PBEsol (partly with r²SCAN force constants) + T-matrix and Boltzmann transport predicts that a potassium substitutional on gallium in zinc-blende gallium arsenide (No. 216) (charge -2, K relaxed off the site, no free-carrier scattering, 1e20 defects/cm³) (remark: the same calculation in r2SCAN missed its lab check on dopants that give free carriers; the defect's scattering is probably a little low; from a small supercell, whose images affect the defect strongly; rough, as an atom is too loosely held to be harmonic) has a κ_lat at 300 K with boundary scattering (L = 20 nm) of 4.06 W/(m K), a κ_lat at 300 K with boundary scattering (L = 100 nm) of 6.44 W/(m K) and a κ_lat at 300 K with boundary scattering (L = 1000 nm) of 8.80 W/(m K).